crystal  system  method  Bader charge of N (one atom 3.2 Å from the defect's centre) [e]  Bader charge of N (one atom 3.4 Å from the defect's centre) [e]
beta-silicon nitride  Hg_Si, charge -2  DFT (r2SCAN)  -2.31  -2.31